Within r2SCAN, a chlorine atom occupying a nitrogen lattice site (ClN) in hexagonal GaN (charge +2, C3v symmetry) is found to have a mean Cl–Ga distance over 4 neighbors of the defect Cl atom in a 72-site cell with one k-point of 2.364 angstrom and a total spin magnetic moment of 0 Bohr magnetons.